{"compound": "C5H5FIN", "space_group": "P21/m", "method": "r2SCAN-L", "computed smallest direct gap [eV]": 2.102}
{"compound": "BaScAuSe3", "space_group": "P21/m", "method": "HSE06", "computed smallest direct gap [eV]": 0.926}